Within r²SCAN, GeP2 (Pa-3) is found to have a states at the Fermi level of 0.22 per eV per atom. Ba2Gd2Co4O11 (P2/m) was studied in r²SCAN+U, where its states at the Fermi level equals 0.10 per eV per atom. ScZrAl2 (Pmma) was studied in r²SCAN, where its states at the Fermi level equals 0.60 per eV per atom. Mn2Pd6Cu (Fmmm) was studied in r²SCAN, where its states at the Fermi level equals 0.43 per eV per atom. NiIrZnGa (F-43m) was studied in r²SCAN, where its states at the Fermi level equals 0.45 per eV per atom. BaAgInGe2 (I-4m2) was studied in r²SCAN, where its states at the Fermi level equals 0.20 per eV per atom. Within r²SCAN+rVV10, BaNiAs (Pnma) is found to have a states at the Fermi level of 0.80 per eV per atom. Within r²SCAN, LaPtZn3 (Cmcm) is found to have a states at the Fermi level of 0.33 per eV per atom. Y3AgIn3 (C2/m) was studied in r²SCAN, where its states at the Fermi level equals 0.59 per eV per atom. K2LiNiCl6 (R-3m) was studied in r²SCAN+U, where its states at the Fermi level equals 0.26 per eV per atom. Within r²SCAN, Pt13Zn3 (Amm2) is found to have a states at the Fermi level of 0.93 per eV per atom. Within r²SCAN+U, Mn2TaO5 (Cmcm) is found to have a states at the Fermi level of 0.31 per eV per atom.